Computed values

NbAlBa2O6 [Fm-3m, #225], +1% [111] uniaxial strain
functional: HSE06+BSE
ground-state direct-exciton binding energy: 0.773 eV
index of refraction n at a wavelength of 589 nm accounting for electron-hole attraction: 2.264